First-principles data

When SrAuSb (space group P-6m2, no. 187) is calculated with DFT (PBEsol), the formation energy is -0.86 eV per atom. When Mn₃GeH (space group Pm-3m, no. 221) is calculated with r²SCAN, from the Fermi surface, the mean plasma frequency is 3.08 eV. When (HF)₃(NF₃) (space group R3, no. 146) is calculated with hybrid DFT (HSE06), the calculated least direct gap is 9.18 eV. When KTaB2O6 (space group Pmn21) is calculated with hybrid DFT (HSE06), the calculated band gap is 5.34 eV. We ran r²SCAN+D4 on (NF3)(BrF5) (space group P21/m) and found that its net magnetic moment is 0.00 μB per atom. When BaGeP₂S₆ (space group P2₁, no. 4) is calculated with hybrid DFT (HSE06), the calculated band gap is 3.43 eV. When PrRh₂Hg₂Tl₅ (space group Amm2, no. 38) is calculated with a learned potential, quasi-harmonic to first order, on a structure that the potential relaxed and DFT didn't, the mean linear thermal expansion at 300 K by a learned potential is 21.4 10⁻⁶/K, the mean Grüneisen parameter at 300 K by a learned potential is 2.55, the thermal pressure coefficient at 300 K by a learned potential is 4.74 MPa/K, the thermal expansion along a at 300 K by a learned potential is 17.0 10⁻⁶/K, the thermal expansion along b at 300 K by a learned potential is 21.3 10⁻⁶/K and the thermal expansion along c at 300 K by a learned potential is 26.0 10⁻⁶/K. We ran DFT (r2SCAN) on full-Heusler Fe2TiGe (space group Fm-3m) and found that its formation energy is -0.29 eV per atom. We ran PBEsol, harmonic on Cs₂HgPdCl₆ (space group I4/mmm, no. 139) (element: Cs) and found that its frequency of the lowest optical phonon at the zone's centre by PBEsol (negative if imaginary) is 29 cm⁻¹, its highest phonon at Γ without the LO shift by PBEsol is 332 cm⁻¹, its lowest phonon among the waves that double the cell (negative if imaginary) by PBEsol is 29 cm⁻¹, its most imaginary phonon (negative, or 0 if there is none) by PBEsol is 0 cm⁻¹, its top of the phonon spectrum by PBEsol is 334 cm⁻¹ and its mean phonon frequency by PBEsol is 119 cm⁻¹. When La₃PbN (space group Pm-3m, no. 221) is calculated with DFT (PBEsol), the net magnetic moment is 0.00 μB per atom. When Zr₃N₂I₄ (space group P3m1, no. 156) is calculated with r²SCAN+rVV10, the formation energy is -1.45 eV per atom. When Bi2BrCl7 (space group P1) is calculated with r²SCAN+rVV10, the volume is 29.0 Å³ per atom. When KScO₂ (space group R-3m, no. 166) is calculated with the Bethe-Salpeter equation (on r²SCAN's bands), the binding energy of the lowest singlet exciton by the Bethe-Salpeter equation is 0.928 eV, the height of the first bright exciton above the lowest singlet is 0.000 meV, the total oscillator strength of the first bright exciton is 1.80 per nm³, the best-polarised oscillator strength of the first bright exciton is 2.7 per nm³ and the height of the lowest singlet exciton above the lowest triplet is 179.2 meV. When YAgSe₂ (space group P-42₁m, no. 113) is calculated with DFT (r2SCAN), the density-of-states mass of the electrons is 0.41 mₑ, the electron mass in the lightest direction is 0.37 mₑ, the electron mass in the heaviest direction is 0.47 mₑ, the electrons' distance to the next band at their edge is 0.31 eV, the density-of-states mass of the holes is 0.57 mₑ and the hole mass in the lightest direction is 0.58 mₑ. When CsLaCdTe₃ (space group Cmcm, no. 63) is calculated with r²SCAN+rVV10, the net magnetic moment is 0.00 μB per atom. We ran DFT (PBEsol) on LaAgNb₄O₁₂ (space group P2, no. 3) and found that its net magnetic moment is 0.00 μB per atom.